Calculated properties

With r²SCAN with half a core hole, we obtain for an O atom (neighbours Ga at 1.83 Å (which has 4 O), In at 2.12 Å (5 O), In at 2.14 Å (6 O); 3.62 Å from the defect) at an O vacancy (charge 0; the missing O was bonded to 2 In and 1 Ga; nearest metals Ga at 1.6 Å, In at 2.0 Å, In at 2.6 Å, In at 2.9 Å and In at 3.7 Å) in In-Ga-O in the amorphous phase (In:Ga at. ratio 3:1) (smeared by 1 eV, energy axis anchored to the peak position measured for ZnO) (remark: not checked against measurements; a learned potential made the glass) an oxygen K-edge photoabsorption cross section at peak 1 of 2 of 1.21 Mb and an O K-edge absorption cross section at the 2nd of 2 peaks of 0.99 Mb.
With HSE, we obtain for the point defect Fe_Ga in beta-gallium(III) oxide (#12) (Ga site, CN = 6 (O), d_avg = 2.00 Å, M = 5 μB (q = 0), 4 μB (q = -1)) (remark: this level is far from its measurements; such values missed their lab check) a relaxation energy in charge state 0, from the equilibrium geometry of charge state -1 of 0.97 eV, a Huang–Rhys S of the final charge state 0 after a vertical transition at the geometry of charge state -1 of 16, an effective mode energy in charge state 0, one-dimensional 0/-1 configuration coordinate of 55 meV, a relaxation energy in charge state -1, from the equilibrium geometry of charge state 0 of 0.93 eV, a Huang–Rhys S of the final charge state -1 after a vertical transition at the geometry of charge state 0 of 16 and an effective mode energy in charge state -1, one-dimensional 0/-1 configuration coordinate of 50 meV.
Calculations on the reaction Al(N(CH3)2)Cl* → AlCl* + N(CH3)2* on Al/Rh-terminated RhAl(110) with rev-vdW-DF2 yield an aluminum-nitrogen distance in the activated complex (bond being broken) of 2.67 Å, an absolute value of the transition-state imaginary frequency, frozen slab of 160 cm-1, a net Bader charge of the adsorbate at the transition state of 0.30 e and a ZPE correction to Ea,fwd of -0.04 eV.
With PBEsol on rescaled r²SCAN geometries, we obtain for the P-S pair (P on Cu's site and S on Cu's site) in Cu (Fm-3m) (108-site supercell) (remark: not checked against measurements; the two sharing one site, which wasn't tried, may be lower; only an order of magnitude, with no vibrational entropy) a log₁₀ K_pair at 100 °C (dilute-limit equilibrium ratio of pair concentration to the product of isolated-solute concentrations, all per host atom) of 2.4 and a log₁₀ K_pair at 400 °C (dilute-limit equilibrium ratio of pair concentration to the product of isolated-solute concentrations, all per host atom) of 1.9.
With PBE0-D3(BJ) on r²SCAN+rVV10 geometries, we obtain for the reaction P-O + HCl → P-Cl + H-O of one molecule with one P-O bond in Si32P4O74 model of phosphosilicate glass with one phosphorus atom per eight silicon atoms (search over bonds of this kind, lowest result) (remark: the same calculation in r2SCAN+rVV10 missed its lab check on reaction energies; the glass is a bond-switching model) a ΔE_rxn (vs. free molecule + empty glass, negative = favourable) of -0.19 eV.
Calculations on the recoil ejection of NH2 from the surface of aminated monoclinic HfO2(001), with 3.8 bridging NH2 and 3.8 bridging OH per nm² (1.06 nm² cell, 0 K, initial velocity along the outward normal given to the whole NH2 unit, which is anchored by 2 N-Hf bonds and whose N sits 0.82 Å below the top atom) with r²SCAN yield a mean length of its N-Hf bonds to the surface (before the kick) of 2.25 Å, a mean N-H bond length within the group (before the kick) of 1.02 Å, a net Bader (AIM) charge on the group in the pre-recoil state of -0.58 e, a Bader effective charge of the struck nitrogen atom before momentum transfer of -1.41 e and an average Bader charge on the bonded Hf neighbours prior to recoil of 2.58 e.
Calculations on the aqueous half-reaction [MoO3F(H2O)]⁻ + H2O + e⁻ ⇌ [MoOF(OH)4]²⁻ with ωB97M-V/SMD//B3LYP-D4 with no outer waters and a literature proton hydration energy (remark: this method missed its lab check; the method's mean absolute error on like measurements is 0.49 V) yield a standard-state reduction potential referenced to SHE of -0.75 V.
With r²SCAN on HSE06 geometries, we obtain for Va_In–Al_Zn in IGZO (InGaZnO4) (#10) (Ga and Zn ordered in rows, charge -1, spin 1/2, on the In site with 6 O at a mean 2.19 Å, about Cs symmetry, nucleus: Al with 4 O at 1.75 to 1.84 Å, part of the defect, 5.74 Å from the atom with the most spin) an e²qQ/h of ²⁷Al of -2.13 MHz and a net spin within the atom's Voronoi cell of 0.000 electrons.
With TASK on r²SCAN geometries, we obtain for Ge (Fd-3m) doped with 1.56 at.% substitutional Sn (6.8×10²⁰ cm⁻³) (regularly spaced neutral dopants, constrained to the pristine r2SCAN cell, no SO coupling, CBM assigned to the L point) (remark: not checked against measurements) a VBM energy of the doped crystal relative to the pristine VBM, after alignment at the host cores of 0.023 eV, a retained spectral weight at the valence band maximum (VBM) of 99 %, a Sn-projected weight of the valence-band edge of 2.4 %, a CBM shift upon doping, with host-core alignment of 0.018 eV, a Bloch spectral weight of the CB edge of 99 % and a Sn character of the CBM of 1.0 %.
When Mg2Cu3Si (P63/mmc) is measured, a = 5, c = 7.87 Å (MgZn2 type (C14)). With r²SCAN, we obtain for Laves phase Mg2Cu3Si a length of lattice vector a of 4.9745 Å and a c-axis length of 7.8202 Å.
Calculations on a shorted capacitor of tetragonal (P4mm) BaTiO3 (001) between SrO-ended SrRuO3(001) electrodes (17 cation planes thick, ending in TiO2, at -2.2% biaxial strain, cubic perovskite SrRuO3 strained to fit the film, abrupt single-domain model, planes counted from the interface that the polarization points away from) with r²SCAN+rVV10 (remark: not checked against measurements) yield a local cation–anion polar displacement normal to the interface at cation plane 13 of 0.16 Å, a local cation–anion polar displacement normal to the interface at cation plane 14 of 0.14 Å, a local cation–anion polar displacement normal to the interface at cation plane 15 of 0.16 Å, a local cation–anion polar displacement normal to the interface at cation plane 16 of 0.14 Å and a local cation–anion polar displacement normal to the interface at cation plane 17 of 0.12 Å.
With r²SCAN+rVV10, we obtain for perovskite SrTiO3 with 3 Ba for Sr in 4 formula units (lowest arrangement found, (001) film clamped to the lattice of SrMoO3, space group Pm) (remark: not checked against measurements; for one orientation of the dopants) a Δr_max(O) from the ideal site of 0.05 Å.
Calculations on CCHCHCHCO* + O* -> CCHCCHCO* + OH* on Co (0001) with harmonic transition-state theory on r²SCAN+rVV10//rev-vdW-DF2 (remark: the same calculation in rev-vdW-DF2 missed its lab check on barriers; its magnetic state may differ from rev-vdW-DF2's) yield a log10 k_fwd (s⁻¹ per site, unit coverages) at 200 °C of 0.0, a log10 k_fwd (s⁻¹ per site, unit coverages) at 300 °C of 2.4, a log10 k_fwd (s⁻¹ per site, unit coverages) at 400 °C of 4.0 and a log10 of the reverse rate coefficient in s⁻¹ per surface site at 300 °C, for unit coverages of the reacting species of 3.9.
With HSE06 on r²SCAN geometries (VASP), we obtain for Al on C's site at the intrinsic stacking fault on (111) in SiC (F-43m) (charge -1, relative to its site in the bulk on the polar fault's lower-energy side) (remark: not checked against measurements; uncertain by about 0.01 eV from the potential step across the fault) a site energy at 0.3 Å from the fault center toward the anion face (hexagonal stacking) of 0.126 eV, a site energy at 2.2 Å from the fault center toward the cation face (hexagonal stacking) of 0.291 eV and a segregation energy E_seg (negative if favorable) in locally cubic stacking, 2.8 Å from the fault center on the anion-face side of 0.004 eV.
Calculations on polar orthorhombic (Pca21) HfO2 with Mg on 3.12% of the cation sites and compensating vacancies on 1.56% of the O sites ((001) film at 0% biaxial strain, one quasi-random Hf31MgO63 cell, uniform polarization reversal with oxygen crossing the cation planes, through Pbcm) with r²SCAN+rVV10 yield a mean anion–cation relative displacement of 0.696 Å and an effective charge per anion over the polarisation reversal path of -2.02 e.
With LC-ωPBE-D3(BJ)/SMD//B3LYP-D4, we obtain for the reaction of Si(NH2)3(N(SiH3)2) with NH2OH in water to yield Si(NH2)3(ONH2) and SiH3(NHSiH3) (un-ionized molecules at 1 M in pure water, without explicit solvation) (remark: checked against only a few measurements) a Gibbs free energy of reaction at 25 °C of -20.0 kJ/mol.
With PBEsol on HSE06 geometries, we obtain for a Si dangling bond (backed by three Si) (charge -1; 0.2 Å into the Si from the interface; nearest its centre are Si at 0.0 Å, Si at 2.4 Å and Si at 2.4 Å) in a stack of HfSiO4 on Si(001) (remark: atoms' shifts narrowly missed their lab check; one small model of the interface) a defect-induced Si 2p BE shift in the initial-state approximation (one atom, 4.0 Å from the defect center) of -0.31 eV, a defect-induced Si 2p XPS binding energy shift in the initial-state approximation, averaged over 2 atoms located 4.1 Å from the center of the defect of -0.30 eV, a defect-induced O 1s BE shift in the initial-state approximation (one atom, 4.1 Å from the defect center) of -0.29 eV, a defect-induced Si 2p BE shift in the initial-state approximation (one atom, 4.2 Å from the defect center) of -0.29 eV and a defect-induced O 1s XPS binding energy shift in the initial-state approximation, averaged over 2 atoms located 4.2 Å from the center of the defect of -0.14 eV.
With r²SCAN + harmonic transition-state theory, we obtain for an O vacancy near the interface of amorphous Al2O3 on amorphous In3GaZn2O8 (1.3 Å into the amorphous In3GaZn2O8 from interface 1, total charge 0, reaction: the O vacancy + H2 → 2 H on its cations) (remark: one path at one site in one model; only H's modes are counted, with one too many at the saddle; no tunnelling; not checked against measurements) a hydrogen-to-deuterium isotope effect on the forward reaction rate at 125 °C of 2.3, a hydrogen-to-deuterium isotope effect on the forward reaction rate at 400 °C of 1.8, a kr,H/kr,D at 125 °C of 1.4 and a kr,H/kr,D at 400 °C of 1.1.
Calculations on the reaction TiCp(NH)Cl2* → TiCpNCl2* + H* on N/Ti-terminated TiN(100) with rev-vdW-DF2 (remark: this method puts whole depositions too far uphill) yield a reaction energy for separately adsorbed reactants and products of 0.65 eV.
Calculations on decomposition of surface-bound Mo(C6H6) to Mo* and C6H6* on Si-terminated tetragonal MoSi2 (112) with harmonic transition-state theory on optB88-vdW//rev-vdW-DF2 (remark: the same calculation in rev-vdW-DF2 missed its lab check on barriers; only an estimate, as no saddle converged) yield a log10(kf/s⁻¹) at 200 °C of -6.2, a log10(kf/s⁻¹) at 300 °C of -2.7, a log10(kf/s⁻¹) at 400 °C of -0.2 and a log10 of the reverse rate coefficient in s⁻¹ per surface site at 300 °C, for unit coverages of the reacting species of 11.3.
With HSE06-D3(BJ)//r²SCAN+rVV10, we obtain for the reaction Co* + Cl* + CH4(g) → Co(CH3)* + HCl(g) at a top Co atom (originally bonded to 5 Cl) on CoCl2 surface with (10-14) orientation (surface area of 1.49 nm² per cell) (remark: not checked against measurements; another spin state is close in energy) a reaction energy of the ligand's uptake of 2.55 eV.
Calculations on O_i–C_Si in quartz (silicon dioxide) (#154) (defect charge +1, electron spin 1/2, point symmetry ~C1) with DD-PBE0 on HSE06 geometries yield a total spin-up minus spin-down population of the C atoms of 0.00 electrons, a total spin-up minus spin-down population of the O atoms of 1.00 electrons and a total spin-up minus spin-down population of the Si atoms of 0.00 electrons.
Calculations on the Σ19 (331)[1-10] symmetric tilt grain boundary in L12 Al3Sc with LAK + Landauer transport (remark: the same calculation in r2SCAN missed its lab check on pure metals' clean boundaries) yield a resistance–area product (RA) of 1.70 fΩ m², a mean electron reflectivity of 48.9 % and an area-normalised Landauer conductance, G/A of 0.2876 ×10¹⁵ S/m².
Calculations on cobalt disilicide (CoSi2) (#225) (C1 (fluorite) structure, fully relaxed tensile deformation in the [221] direction) with r²SCAN yield a transverse strain along [1-10] at 1% tensile strain of -0.1 %, a transverse strain along [1-10] at 2.5% tensile strain of -0.3 %, a transverse strain along [1-10] at 5% tensile strain of -0.6 %, a transverse strain along [1-10] at 7.5% tensile strain of -0.9 %, a transverse strain along [1-10] at 8.8% tensile strain of -1.4 % and a transverse strain along [1-10] at 10% tensile strain of -1.9 %.